Computed values

With PET-MAD-S 1.6 (machine-learned potential), we obtain for RuV2Ti [F-43m] (P = 3 GPa) (remark: without LO-TO splitting) a highest zone-center phonon of 281 cm-1.
Calculations on Ru2TaZr [Fm-3m] with HISS yield a bulk modulus of 250 GPa.
With hybrid DFT (HSE06), we obtain for Ga3AlSr2S4Se4 [Pm] a theoretical band gap of 3.52 eV.
With rVV10, we obtain for CrWVTa3 [Imm2] a theoretical band gap of 0.00 eV.
With hybrid DFT (HSE06), we obtain for Y2SbO2 [I4/mmm] a formation energy of -2.88 eV/atom.
Calculations on Al4Ti [I4/m] with MACE-MPA-0 (machine-learned potential) yield a formation energy of -0.26 eV/atom.
With LAK, we obtain for Ge4S2SeTe [P4mm] a formation energy of -0.03 eV/atom.
Calculations on FeRbSe2 [C2/c] with DFT (r2SCAN) yield a volume of 30.3 Å³/atom.
With MACE-MPA-0 (machine-learned potential), we obtain for Cd2OSe [P3m1] (P = 1 GPa) a volume of 22.2 Å³/atom.
Calculations on Ta2Pb4O9 [P63/m] with MACE-MPA-0 (machine-learned potential) yield a volume of 16.9 Å³/atom.
With DFT (r2SCAN), we obtain for OsPt5 [Cmmm] a volume of 15.1 Å³/atom.
Calculations on Sr2CAs2BrI [Cm] with DFT (LDA) (remark: doubtful: it includes the strain energy of another functional's geometry) yield a formation energy of -0.85 eV/atom.